Calculated properties

We ran rev-vdW-DF2//r2SCAN+rVV10 on the etch step (*N)2(*NH)Si(OH) + HF(g) → (*N)2(*NH)SiF + H2O(g) (HF replacing OH, with a neighbouring group of the surface as the proton's relay) on (0001)-oriented β-Si₃N₄ covered by OH and NH species at respective areal densities of 6.0 and 6.0 per nm² (A_cell = 1.50 nm²) (remark: r2SCAN+rVV10 missed its lab check on barriers; a higher saddle may lie on the way; the saddle covers only a later part of the step; the surface is metastable, as it has a lower form) and found that its activation energy from the adsorbed state is 1.76 eV and its TS energy relative to isolated reactants is 1.22 eV.